DFT results

crystal  system  method  remark  E_seg vs. substitutional solute in bulk W (E_seg < 0: segregation favored) [eV]
F at the Σ5 (310)[001] symmetric tilt grain boundary in bcc W  most stable interstitial site, one solute atom per 0.79 nm²  r²SCAN  this method missed its lab check  -2.91